Calculated properties

According to r2SCAN+rVV10, a free-standing (100) film of 8 cation layers cut from tetragonal (P42/nmc) Hf0.5Zr0.5O2 (indexed on a 3.6 × 3.6 × 5.2 Å cell, Hf and Zr in alternate planes, with 2 × (O replaced by 2 F) on each face per 37 Å² cell) (remark: not checked against measurements; it may have no barrier to the lower form; rough, as the bare film leaves this phase; only metastable) has an E_sub per substitution of 2 F for one O on the pristine slab, using HF and producing H2O (negative when energetically favoured) of -2.192 eV.
According to r2SCAN+rVV10, a polar o-phase (Pca21) HfO2 (011) film with 8 layers of metal ions and vacuum on both sides (polar along c, F⁻ addition (positive face) paired with O-to-F exchange (negative face), 2 of each per cell, in-plane area 37 Å²) (remark: not checked against measurements; includes the effect of the field from its faces' net charge; it may have no barrier to the lower form; rough, as the bare film leaves this phase; only metastable) has an energy change relative to the clean slab per surface charge pair added, with HF uptake and H2O release (negative if favourable) of -1.944 eV.
At the r2SCAN+rVV10 level, a polar o-phase (Pca21) ZrO2 (001) film with 8 layers of metal ions and vacuum on both sides (bulk P ∥ c, 2 H2O/face taken up in a 27 Å² cell, P+ and P− faces as cut) (remark: this method missed its lab check; the film left that phase as it relaxed, and what it became depends on the search; rough, as the bare film leaves this phase) shows an adsorption energy per H2O relative to the bare film (negative if favorable) of -1.588 eV.